Calculated properties

Task: estimate the DFT-r2SCAN result for Re at the W position (Re_W) in strontium tungsten oxide (No. 15) (1-in-4 replacement).
Answer: computed width of the largest electronic gap close to E_F 3.158 eV and computed highest occupied to lowest unoccupied eigenvalue gap 0.861 eV

Task: estimate the AM05 result for N at the S position (N_S) in silver sulfoiodide (No. 146) (1-in-7 replacement).
Answer: computed width of the largest electronic gap close to E_F 0.340 eV and computed highest occupied to lowest unoccupied eigenvalue gap 0.000 eV
In experiments on undoped Ag3SI (β, Pm-3m), the optical gap is 1.11 eV (298 K, annealed, photoacoustic spectroscopy).

Q: What does DFT-HSE06 give for a neutral As-on-Ga antisite defect (As_Ga) (site 5 of 6) in Ga6P2AsSb3 (No. 1) (24-atom simulation cell)?
A: The computed width of the largest electronic gap close to E_F is 0.408 eV and the computed highest occupied to lowest unoccupied eigenvalue gap is 0.408 eV.

Q: What does DFT-HSE06 give for Ge at the Sb position (Ge_Sb) (site 3 of 3) in ordered In0.6Ga0.4Sb (No. 22) (1-in-15 replacement)?
A: The computed width of the largest electronic gap close to E_F is 0.212 eV and the computed highest occupied to lowest unoccupied eigenvalue gap is 0.000 eV.

Q: What does DFT-HSE06 give for Se at the Ni position (Se_Ni) in spinel nickel orthogermanate (1-in-8 replacement)?
A: The computed width of the largest electronic gap close to E_F is 2.112 eV, the computed highest occupied to lowest unoccupied eigenvalue gap is 2.112 eV, the net spin magnetization integrated over the cell is 14 μB and the highest spin moment of any atom is 1.754 μB.

Task: estimate the HISS result for a neutral Cl monovacancy (V_Cl) in a sheet of Cu2MoCl6 (36-atom simulation cell).
Answer: computed width of the largest electronic gap close to E_F 0.912 eV, computed highest occupied to lowest unoccupied eigenvalue gap 0.865 eV, net spin magnetization integrated over the cell 9 μB and highest spin moment of any atom 2.190 μB

Q: What does AM05 give for S at the P position (S_P) (site 6 of 6) in In4Ga3P6As (No. 44) (1-in-12 replacement)?
A: The computed width of the largest electronic gap close to E_F is 0.574 eV and the computed highest occupied to lowest unoccupied eigenvalue gap is 0.000 eV.

Q: What does DFT-HSE06 give for Cs2K2OsO4 (No. 12) (remark: doubtful)?
A: The computed width of the largest electronic gap close to E_F is 1.979 eV.

Task: estimate the DFT-PBEsol result for Ir at the Si position (Ir_Si) in 2H-carborundum (dopant: Ir, 6.25%).
Answer: computed width of the largest electronic gap close to E_F 0.976 eV and computed highest occupied to lowest unoccupied eigenvalue gap 0.000 eV
In experiments on undoped SiC (2H, P63mc), the band gap is 3.3 eV (298 K, indirect, approximate).

Q: What does N12-SX give for wurtzite MgSe (P63mc)?
A: The computed width of the largest electronic gap close to E_F is 3.912 eV and the computed highest occupied to lowest unoccupied eigenvalue gap is 3.912 eV.
Experimentally, MgSe (zincblende, F-43m) has a band gap of 4.0 eV.

Q: What does r2SCAN50 give for a neutral Pt-on-S antisite defect (Pt_S) (next to 3 Sn) in Sn3PtS8 (No. 166) (24-atom simulation cell)?
A: The computed width of the largest electronic gap close to E_F is 3.390 eV and the computed highest occupied to lowest unoccupied eigenvalue gap is 3.390 eV.

Q: What does DFT-HSE06 give for Sn2GeSi9 (No. 25)?
A: The computed width of the largest electronic gap close to E_F is 0.521 eV and the computed highest occupied to lowest unoccupied eigenvalue gap is 0.521 eV.

Task: estimate the DFT-HSE06 result for Ag substituting for Cd (site 1 of 2) in Cd2ZnTe3 (Cc) (1 in 12).
Answer: computed width of the largest electronic gap close to E_F 1.578 eV and computed highest occupied to lowest unoccupied eigenvalue gap 0.000 eV

Task: estimate the DFT-PBEsol result for a neutral Cu interstitial in BeZnS2 (Pna21) (32-atom cell).
Answer: computed width of the largest electronic gap close to E_F 2.484 eV and computed highest occupied to lowest unoccupied eigenvalue gap 0.000 eV

Q: What does DFT-HSE06 give for Ca at the Cu position (Ca_Cu) in stannite Cu2HgSnTe4 (1-in-8 replacement)?
A: The computed width of the largest electronic gap close to E_F is 0.302 eV and the computed highest occupied to lowest unoccupied eigenvalue gap is 0.000 eV.

Task: estimate the DFT-HSE06 result for a neutral Ge-on-Si antisite defect (Ge_Si) (site 6 of 6) in GeSi5 (No. 146) (48-atom simulation cell).
Answer: computed width of the largest electronic gap close to E_F 0.890 eV and computed highest occupied to lowest unoccupied eigenvalue gap 0.890 eV